Calculated properties

compound & case & theory & remark & result \\
\hline
a shorted capacitor of polar (Pca21) Hf0.5Zr0.5O2 (111) between Ru(0001) electrodes & 6 cation planes thick, ordered alloy, hcp Ru strained to fit the film, abrupt single-domain model, polarization counted from cubic fluorite, with Nb in place of the metal of the electrode's first plane at its top interface, polarized toward the top interface, at the interface that the polarization points away from & r²SCAN+rVV10 & not checked against measurements; the film became distorted at an interface & number of contacts per unit area between film O and electrode Ru atoms 11.0 per nm²; d$_{min}$(O_film–Ru_electrode) 1.99 angstrom; ⟨d⟩ of O(film)–Ru(electrode) contacts 2.19 angstrom; number of contacts per unit area between film Zr and electrode Ru atoms 17.7 per nm²; d$_{min}$(Zr_film–Ru_electrode) 2.91 angstrom; ⟨d⟩ of Zr(film)–Ru(electrode) contacts 3.41 angstrom \\
a shorted capacitor of polar (Pca21) HfO2 (111) between Ru(0001) electrodes & 8 cation planes thick, hcp Ru strained to fit the film, abrupt single-domain model, polarization counted from cubic fluorite, at the interface that the polarization points away from & r²SCAN+rVV10 & not checked against measurements & number of contacts per unit area between film O and electrode Ru atoms 11.1 per nm²; d$_{min}$(O_film–Ru_electrode) 1.98 angstrom; ⟨d⟩ of O(film)–Ru(electrode) contacts 2.21 angstrom; number of contacts per unit area between film Hf and electrode Ru atoms 33.4 per nm²; d$_{min}$(Hf_film–Ru_electrode) 2.97 angstrom; ⟨d⟩ of Hf(film)–Ru(electrode) contacts 3.44 angstrom \\
short-circuit capacitor model of (001) Hf$_{0.5}$Zr$_{0.5}$O$_{2}$ in the monoclinic P21/c structure, contacted on both sides by RuO$_{2}$(100) with O termination & 8 cation planes thick, ordered alloy, clamped to the polar phase's lattice, twofold axis a along the polar phase's long axis, rutile RuO2 strained to fit the film, abrupt single-domain model, at the wider of its two interfaces & r²SCAN+rVV10 & not checked against measurements; the film reconstructed here & number of contacts per unit area between film O and electrode Ru atoms 6.3 per nm²; d$_{min}$(O_film–Ru_electrode) 1.89 angstrom; ⟨d⟩ of O(film)–Ru(electrode) contacts 1.99 angstrom; number of contacts per unit area between film Zr and electrode O atoms 5.0 per nm²; d$_{min}$(Zr_film–O_electrode) 2.09 angstrom; ⟨d⟩ of Zr(film)–O(electrode) contacts 2.37 angstrom \\